Computed values

We ran r²SCAN on Cu7Co (space group Fm-3m) (remark: not the ground state) and found that its softest optical mode frequency at q = 0 (negative if unstable) is 118.0 cm-1. When ScAuIn5 (space group P4/mmm) is calculated with PET-OMAD-S (machine-learned potential), the softest optical mode frequency at q = 0 (negative if unstable) is 49.59 cm-1. When orthorhombic Ba3O7Ti2 (space group No. 42) (at a pressure of 5 GPa) is calculated with GGA-PBEsol, the softest optical mode frequency at q = 0 (negative if unstable) is 67.91 cm-1, the mean clamped-ion dielectric constant is 5.733 and the long-wavelength index of refraction (isotropic average) is 2.394. When YLuAl2O6 (space group R-3) is calculated with GGA-PBEsol, the softest optical mode frequency at q = 0 (negative if unstable) is 103.8 cm-1, the mean clamped-ion dielectric constant is 3.602, the long-wavelength index of refraction (isotropic average) is 1.898 and the optical birefringence (extraordinary minus ordinary) is 0.001. We ran MACE-MPA-0 (machine-learned potential) on monoclinic Cd3Se3TeZn (space group No. 8) (+0.75% [100] uniaxial strain) and found that its softest optical mode frequency at q = 0 (negative if unstable) is 33.12 cm-1. We ran MACE-MPA-0+D3(BJ) (machine-learned potential) on orthorhombic AsGa3InP3 (space group No. 38) and found that its softest optical mode frequency at q = 0 (negative if unstable) is 63.60 cm-1. We ran HSE on tetragonal AgAuSc (space group No. 107) (+1% [110] uniaxial strain) and found that its softest optical mode frequency at q = 0 (negative if unstable) is 104.8 cm-1. We ran r²SCAN on tetragonal AsCuN2 (space group No. 122) and found that its softest optical mode frequency at q = 0 (negative if unstable) is 99.82 cm-1, its direction-averaged lattice contribution to the thermal conductivity at 300 K is 6.336 W/m-K, its κ_L (⊥ c, 300 K) is 5.549 W/m-K, its κ_ph ∥ c at 300 K is 7.909 W/m-K and its isotopically pure lattice thermal conductivity κ_pure at 300 K, averaged over x, y and z is 6.377 W/m-K. When monoclinic As3SbSn2Zn2 (space group No. 5) ((001) plane strained biaxially by -1.6%) is calculated with PET-MAD-S 1.6 (machine-learned potential), the softest optical mode frequency at q = 0 (negative if unstable) is 64.17 cm-1. We ran SevenNet-0 (machine-learned potential) on Y2TeSe3 (space group P-4m2) and found that its softest optical mode frequency at q = 0 (negative if unstable) is 49.52 cm-1. We ran GGA-PBEsol on orthorhombic AlCuTiZn (space group No. 47) and found that its softest optical mode frequency at q = 0 (negative if unstable) is 135.7 cm-1. We ran GGA-PBEsol on rhombohedral Pt2SiSnZr2 (space group No. 160) and found that its softest optical mode frequency at q = 0 (negative if unstable) is 81.71 cm-1, its mean clamped-ion dielectric constant is 16.71 and its long-wavelength index of refraction (isotropic average) is 4.088. We ran GGA-PBEsol on trigonal HfNTa (space group No. 156) (with the lattice vectors of HfZrN) and found that its softest optical mode frequency at q = 0 (negative if unstable) is 85.06 cm-1, its phonon contribution to the basal-plane electrical resistivity at 300 K is 41.33 μΩ-cm, its c-axis ρ_e-ph at 300 K is 25.41 μΩ-cm, its electron-phonon coupling constant λ is 0.276 and its conduction-electron mean free path at 300 K is 8.514 nm. When rhombohedral InO2Sb (space group No. 166) is calculated with GGA-PBEsol, the softest optical mode frequency at q = 0 (negative if unstable) is 70.12 cm-1. When hexagonal TeZr2 (space group No. 194) is calculated with HSE, the softest optical mode frequency at q = 0 (negative if unstable) is 73.91 cm-1. When orthorhombic CuGeO3 ((001) plane strained biaxially by -1%) is calculated with r2SCAN+D3(BJ) (remark: not the ground state), the softest optical mode frequency at q = 0 (negative if unstable) is 58.33 cm-1.